{"compound": "SrAgCu2", "space_group": "R-3m", "method": "sX-LDA", "mean density of states in a window of roughly ±0.2 eV centred on EF [states/eV per atom]": 0.332, "mean Fermi speed [10⁵ m/s]": 8.006}